DFT results

RhPt (P4/mmm) by MS2 → density of electronic states g(E) within roughly 0.2 eV on either side of the Fermi level 1.589 states/eV per atom
MgCdSSe (No. 160) by DFT-LDA → K_0 80 GPa
sphalerite-type cadmium selenide by DFT (PBEsol) → a-axis length 6.090 Å, density ρ 5.629 g cm⁻³, ⟨d_NN⟩ 2.637 Å; vs experiment: a = 6.052 Å (cubic), density = 5.66 g/cm³ (zinc blende)
Hf₃MoN₄ (No. 65) by PET-MAD-S 1.6 (machine-learned potential) → lowest optical phonon frequency at Γ (imaginary shown as negative) -178.8 1/cm
TaWRu₆ (No. 123) by PET-OMat-S (machine-learned potential) → K_0 276 GPa
Li₃Nb₂Ir₃B (No. 160) by PET-OMat-S (machine-learned potential) (remark: without LO-TO splitting) → highest phonon wavenumber at q = 0 (without LO–TO splitting) 713 1/cm
Ti3SnO8 (Immm) by DFT (r2SCAN) (remark: doubtful: two programs disagree under PBEsol) → lowest optical phonon frequency at Γ (imaginary shown as negative) -55.40 1/cm
TaW₂MoSe₈ (No. 156), -3.6% biaxial strain in the (0001) plane, other dimensions held by PBE+D3(BJ) → energy difference ΔE with respect to the unstrained lattice 40.23 meV per atom, mean in-plane normal stress in the tension-positive convention -9.342 GPa
ZrTa₅C₆ (No. 164), -1% biaxial strain in the (0001) plane by DFT (r2SCAN) → density of electronic states g(E) within roughly 0.4 eV on either side of the Fermi level 0.283 states/eV per atom, energy difference ΔE with respect to the unstrained lattice 4.626 meV per atom, mean in-plane normal stress in the tension-positive convention -6.559 GPa
indium monoselenide, two-dimensional (2D) nanosheet by DFT (r2SCAN) → IP 6.21 eV
BaSrHf₂O₆ (No. 123), +1% biaxial strain in the (001) plane by DFT (PBE) (remark: doubtful) → hole effective mass (harmonic mean over directions) 1.286 m₀
rutile titanium dioxide, +1.5% biaxial strain in the (110) plane by GW (G0W0 from PBE) → calculated E_g (direct) 3.251 eV; vs experiment: unstrained TiO2 (rutile, P42/mnm): smallest direct gap = 3.2 eV
cubic perovskite lanthanum aluminate by r²SCAN+D4 → calculated E_g (direct) 4.147 eV; vs experiment: LaAlO3 (perovskite, R-3c): band gap = 5.6 eV
MgSbF₅ (No. 14) by DFT (PBE) → electron effective mass 0.92 m₀
Ge₃S₂Se (No. 164) by DFT (PBEsol) (remark: without LO-TO splitting) → highest phonon wavenumber at q = 0 (without LO–TO splitting) 252 1/cm
Cs₂MoNaF₆ (No. 225) by hybrid DFT (HSE06) → highest spin moment of any atom 1.769 Bohr magnetons